Simulation summary

| crystal | symmetry | method | result |
|---|---|---|---|
| Mg2Co5PtB2 | P4/mbm | r2SCAN | site moments (Pt) 0.47 μB; site moments (B) -0.06 μB |
| Tl2HgNpBr6 | R3, #146 | r²SCAN+U | magnetisation 0.082 T |